{"compound": "gas-phase reaction SiCl(CH3)3 + C6H5OH → Si(CH3)3(OC6H5) + HCl", "system": "second reactant: a molecular model of a phenolic hydroxyl; surface modeled: an oxidised carbon mask, or a resist", "method": "ωB97X-D3(BJ)", "newly formed Si–O bond distance in product 1 [Å]": 1.67, "Si-O Mayer BO (bond formed, product 1)": 1.07, "q_Hirshfeld(Si) in product 1 [e]": 0.44, "length of the newly formed H–Cl bond in the second product [Å]": 1.28, "Mayer bond order of the new H-Cl bond in the second product": 0.99}
{"compound": "tetragonal BaTiO₃", "space_group": "P4mm", "system": "Fᵢ", "method": "r2SCAN with HSE06 band edges", "remark": "the perfect host is probably unstable at 0 K; a lower state may be missing", "lowest value of q among the stable charge states [e]": -1}
{"compound": "reaction Al(Me-amd)(CH3)* → Al(Me-amd)* + CH3* on Al-terminated θ-CuAl2(001)", "system": "Me-amd: N,N'-dimethylacetamidinate", "method": "rev-vdW-DF2", "remark": "the barrier may be too low, as DFT didn't follow the whole path", "breaking Al-C bond distance at the TS [Å]": 2.62, "rigid-slab imaginary frequency at the first-order saddle point, given as a positive number [cm⁻¹]": 62, "net QTAIM charge on the adsorbate in the transition state [e]": 0.00, "zero-point energy contribution to the forward activation barrier [eV]": -0.03}
{"compound": "the aqueous cleavage of the Si-O bond of SiF3-OB(OH)2 (a cluster model of borosilicate glass) by water", "system": "3 further explicit waters, in pure water, associative path", "method": "ωB97M-V/SMD//B3LYP-D4", "remark": "this method missed its lab check", "ΔE_elec of the reactant complex vs. separated reactants [kJ/mol]": -34.4, "electronic energy ΔE of the first TS (formation of the silicon-oxygen bond) with the isolated reactants as zero [kJ/mol]": -16.5, "electronic energy of the first intermediate (adduct) relative to the separated reactants [kJ/mol]": -50.0, "electronic energy of the second transition state (hydrogen transfer) with respect to the isolated reactants [kJ/mol]": -39.4, "electronic energy of the addition intermediate Int2 relative to the separated-reactant asymptote [kJ/mol]": -58.3, "electronic energy ΔE of the third TS (transfer of H) measured from the isolated reactants [kJ/mol]": -29.1}
{"compound": "Zr(OH)₃-NH₂ + HF reaction in water (Zr–N cleavage, cluster model of an oxidized Zr nitride surface)", "system": "microsolvated by 3 extra waters, 1 mol/L etchant, metal binds the entering ligand first", "method": "LC-ωPBE-D3(BJ)/SMD//B3LYP-D4", "remark": "this method missed its lab check; the metal has fewer neighbors than in many solids, so may react far more easily than its film; the metal may hold too few waters; ωB97M-V's barriers on metals are below measured ones", "effective activation Gibbs energy at 25 °C (maximum rise above the lowest preceding minimum, reactants included) [kJ/mol]": 51.0, "log₁₀(k_TST/s⁻¹) per bond (25 °C, [etchant] = 1 M)": 3.9}
{"compound": "amorphous InGaZnO4", "system": "Ga atom (bonded to 4 O; 3.97 Å from the defect) at an O vacancy (charge +2; the missing O was bonded to 3 In and 1 Ga; nearest metals Ga at 2.2 Å, In at 2.2 Å, In at 2.3 Å, In at 2.6 Å and Ga at 3.4 Å)", "method": "r2SCAN", "remark": "not checked against measurements; a learned potential made the glass; without the cell's charged background, about 0.2 eV higher per unit of positive charge; with the core hole its sign may differ", "Ga 1s binding energy shift in the initial-state approximation, relative to the Ga mean in the pristine film [eV]": 0.33, "initial-state ΔBE(Ga 1s) vs. the same atom without the defect [eV]": 0.17}
{"compound": "diamond cubic Si", "space_group": "Fd-3m", "system": "interstitial Sc, net spin 2 μB at charge +1 and 3 μB at charge 0", "method": "HSE06", "remark": "the spin is unsure", "(0/+1) level relative to the valence band maximum [eV]": 0.93, "(0/+1) level's depth below the conduction band minimum [eV]": 0.21, "observed": "Si (Fd-3m): defect level below the conduction band 0.21 eV (for Sc, donor, interstitial, DLTS)"}
{"compound": "hydroxylated monoclinic-phase HfO₂ (1̄11), OH site density 2.3 per nm² terminal plus 2.3 per nm² bridging", "system": "reaction O-H* + AlEt3 → O-AlEt2* + C2H6 (first ligand exchange), 1.31 nm² simulation cell", "method": "transition-state theory on HSE06-D3(BJ)//r2SCAN+rVV10", "remark": "r2SCAN+rVV10 missed its lab check on barriers; other bonds change too", "log10 of the rate constant in s⁻¹ from the adsorbed state at 100 °C": 6.8, "log10 of the rate constant in s⁻¹ from the adsorbed state at 200 °C": 8.1, "log10 of the rate constant in s⁻¹ from the adsorbed state at 300 °C": 8.8, "log10 of the rate constant in s⁻¹ from the adsorbed state at 400 °C": 9.4}
{"compound": "bare α-Al2O3(0001)", "system": "reaction Al* + 3 HCl(g) + CO(g) → Al vacancy holding 3 H + AlCl3(CO)(g) at a top Al atom (originally bonded to 3 O), 1.37 nm² cell", "method": "ωB97M-V//r2SCAN+rVV10", "remark": "not checked against measurements", "total reaction energy per atom removed [eV]": -1.71}
{"compound": "Ru(0001), with a quarter layer of O in hcp hollows (2×2)", "system": "bis(ethylcyclopentadienyl)ruthenium adsorbed, 1.01 nm² cell", "method": "RPBE//r2SCAN+rVV10", "remark": "not checked against measurements; crowded by its periodic images", "ΔE_ads for the molecularly adsorbed state (negative = stable) [eV]": 0.57}
{"compound": "Xe + Lu system (two neutral atoms in free space)", "system": "lowest potential curve found, separated-atom asymptote set to zero", "method": "scalar-relativistic PBE0", "remark": "not checked against measurements", "interatomic potential energy U(r) at r = 2.6 Å [eV]": 1.236, "interatomic potential energy U(r) at r = 2.8 Å [eV]": 0.660, "interatomic potential energy U(r) at r = 3 Å [eV]": 0.357, "interatomic potential energy U(r) at r = 3.25 Å [eV]": 0.165, "interatomic potential energy U(r) at r = 3.5 Å [eV]": 0.070, "interatomic potential energy U(r) at r = 3.75 Å [eV]": 0.023}
{"compound": "gas-phase dissociation SiH2Me⁺ → SiH2 + CH3⁺", "method": "ωB97M-V//ωB97X-D3(BJ)", "remark": "not checked against measurements", "fragmentation energy at 0 K [eV]": 5.20}